Calculated properties

| Compound | Case | Functional | Mean Mo-S bond length between added atoms and substrate [Å] |
|---|---|---|---|
| S/Mo(110) (bcc) with one S adatom per cell | lateral cell area of 112 Å² | r2SCAN meta-GGA | 2.57 |